Simulation summary

We ran r²SCAN on ScIrAl intermetallic (Pnma, No. 62) and found that its elastic stiffness constant C44 is 60.6 GPa, its elastic stiffness constant C55 is 41.7 GPa and its elastic stiffness constant C66 is 40.6 GPa. When ZrTi2Ni2Pd2As4 (Pm) is calculated with r²SCAN, the elastic stiffness constant C11 is 184 GPa, the elastic stiffness constant C12 is 104 GPa, the elastic stiffness constant C13 is 101 GPa, the elastic stiffness constant C22 is 213 GPa, the elastic stiffness constant C23 is 116 GPa and the elastic stiffness constant C33 is 245 GPa.